Compound	Case	Theory	Result
the second transition state in the aqueous cleavage of the Zn-O bond of Zn(OH)(H2O)2-OZn(OH)(H2O)2 (a cluster model of an oxide of In, Ga, Zn or Sn, such as IGZO or ITO) by acetic acid	3 further explicit waters, etchant at 1 mol/L, a path on which the metal first binds the new group; at this point: Zn-O breaks	ωB97M-V/SMD//B3LYP-D4	Zn-O Wiberg bond order (bond to the leaving group) 0.04; IAO partial charge of the central Zn 1.55 e; IAO atomic charge on the departing O atom -1.09 e
first transition state in the aqueous cleavage of the Zn-O bond of Zn(OH)(H2O)2-OIn(OH)2(H2O) (a cluster model of an oxide of In, Ga, Zn or Sn, such as IGZO or ITO) by H3PO4	3 further explicit waters, etchant at 1 mol/L, a path on which the metal first binds the new group; at this point: Zn-O forms	ωB97M-V/SMD//B3LYP-D4	Zn-O Wiberg bond order (bond to the leaving group) 0.17; IAO partial charge of the central Zn 1.57 e; IAO atomic charge on the departing O atom -1.02 e; Wiberg bond index (WBI) for the incipient Zn–O bond 0.04
second transition state in the aqueous cleavage of the Zn-O bond of Zn(OH)(H2O)2-OZn(OH)(H2O)2 (a cluster model of an oxide of In, Ga, Zn or Sn, such as IGZO or ITO) by HF with H3O⁺	3 further explicit waters, etchant at 1 mol/L, its parts already together, a path on which the metal first binds the new group; at this point: Zn-O breaks	ωB97M-V/SMD//B3LYP-D4	Zn-O Wiberg bond order (bond to the leaving group) 0.04; IAO partial charge of the central Zn 1.56 e; IAO atomic charge on the departing O atom -1.11 e
first transition state in the aqueous cleavage of the Zn-O bond of Zn(OH)(H2O)2-OZn(OH)(H2O)2 (a cluster model of an oxide of In, Ga, Zn or Sn, such as IGZO or ITO) by Cl⁻	3 further explicit waters, etchant at 1 mol/L, a path on which the metal first binds the new group; at this point: Zn-Cl forms	ωB97M-V/SMD//B3LYP-D4	Zn-O Wiberg bond order (bond to the leaving group) 0.17; IAO partial charge of the central Zn 1.53 e; IAO atomic charge on the departing O atom -1.09 e; Wiberg bond index (WBI) for the incipient Zn–Cl bond 0.05